Ra4Ag2O7 (P21/c); r2SCAN+U; formation enthalpy: -1.89 eV/atom
beta-BaZn2As2; r2SCAN+rVV10; bulk modulus K: 58 GPa
Ba2PrInSe5 (Cmc21); HSE06 with spin-orbit coupling where it matters, averaged at 300 K (remark: without spin-orbit coupling); HSE06 mean hole effective mass mh*: 0.88 m0
TiTaAl6 (P4/mmm); Eliashberg theory (on r2SCAN's linear response, with PBEsol's spin-orbit correction); r2SCAN electronic specific heat coefficient γ, including any spin-orbit correction: 5.05 mJ/(mol K²); anisotropic Eliashberg Tc (r2SCAN, with any spin-orbit correction): 0.0 K; EPC constant λ: 0.12; superconducting critical temperature Tc from the isotropic Eliashberg equations: 0.0 K; product λ⟨ω²⟩ of EPC constant and mean square phonon frequency in r2SCAN, with any SOC correction: 126 meV²; logarithmic average phonon frequency ω_log in r2SCAN, including any spin-orbit correction: 28.6 meV